Simulation summary

crystal & symmetry & functional & remark & E$_{form}$ [eV per atom] \\
\hline
Be3 Se5 Te1 Zn3 & #8 & PBEsol & doubtful: it relaxed to a cell whose proportions differ from the given one's by over 8% & -0.61 \\
Au2 Sn1 & #129 & vdW-DF-cx & doubtful: it includes the strain energy of another functional's geometry & -0.06 \\
S1 Zr2 & #164 & HSE06 & doubtful: it includes the strain energy of another functional's geometry & -1.25 \\
ordered PtSi$_{1.25}$Ge$_{0.75}$ & #215 & HSE06 & - & -0.43 \\